- InAu2Sb (100) [Pmmn, No. 59], 4.4 Å film: MACE-MPA-0 (machine-learned potential) surface energy 0.43 J/m2
- TiTa2Nb6 (001) [C2/m, No. 12], 5.0 Å film: PET-MAD-S 1.6 (machine-learned potential) surface energy 2.80 J/m2
- MgCdZn2Se4 [Cm], (010) surface, 4.1 Å film: PET-OMat-S (machine-learned potential) surface energy 0.25 J/m2
- TiWSi4 (100) [C2/m, No. 12], 13.6 Å film: WC (remark: doubtful: it includes the strain energy of another functional's geometry) surface energy 1.42 J/m2
- CsTl2NbTe4 (100) [I-42m, No. 121], 12.3 Å film: optB88-vdW (remark: doubtful: it includes the strain energy of another functional's geometry) surface energy 0.28 J/m2
- Sr2RhGa (11-20) [R3m, No. 160], 8.6 Å film: DFT (r2SCAN) surface energy 0.69 J/m2
- BaSr2RhO5 (010) [Immm, No. 71], 5.9 Å film: r²SCAN+D3(BJ)-ATM surface energy 1.52 J/m2
- HgSnBi2 (11-20) [R-3m, No. 166], 8.8 Å film: HSE12 (remark: doubtful: it includes the strain energy of another functional's geometry) surface energy 0.31 J/m2
- TiRu3Al2 (10-10) [P-3m1, No. 164], 11.1 Å film: DFT (r2SCAN) surface energy 2.78 J/m2
- Y3PdZn2 (110) [P4/mmm, No. 123], 7.5 Å film: DFT (r2SCAN) surface energy 1.19 J/m2
- MgLa2P2 (101) [P4/mbm, No. 127], 10.6 Å film: hybrid DFT (HSE06) (remark: doubtful: it includes the strain energy of another functional's geometry) surface energy 1.44 J/m2
- RbSb (100) [P212121, No. 19], 10.8 Å film: vdW-DF-cx (remark: doubtful: it includes the strain energy of another functional's geometry) surface energy 0.43 J/m2